When Au6InSb [I4/mmm] is calculated with r²SCAN, the volume is 19 Å³ per atom. When Ag1 Cs1 F2 [Cmcm] is calculated with r²SCAN, the formation energy is -2.0 eV per atom. We ran r²SCAN on ordered Hf0.5Zr1.5InC [P3m1] and found that its volume is 18 Å³ per atom. When Y6MgZn [I4/mmm] is calculated with r²SCAN, the colour CIELAB (L*) is 74, the colour CIELAB (a*) is 6, the colour CIELAB (b*) is -4 and the colour CIELAB (C*) is 7. We ran r²SCAN on Ta4C2SbAs [P-6m2] and found that its volume is 15 Å³ per atom. We ran r²SCAN on Co2 Ga4 Rh1 [I4/mmm] and found that its volume is 14 Å³ per atom. We ran HSE on Ca1 N2 Th1 [I4_1/amd] and found that its calculated band gap is 1.9 eV. When Ca5Si2Bi [I4/mcm] is calculated with r²SCAN, the mean Bader basin volume (Ca) is 16.5 Å³, the mean Bader basin volume (Si) is 39.5 Å³ and the mean Bader basin volume (Bi) is 59.1 Å³.